DFT results

Nb₂VS₄ (C2/m); r²SCAN; PDOS(EF) of niobium 4d orbitals per eV per atom of Nb: 0.43; PDOS(EF) of vanadium 3d orbitals per eV per atom of V: 0.50; PDOS(EF) of sulfur 3p orbitals per eV per atom of S: 0.073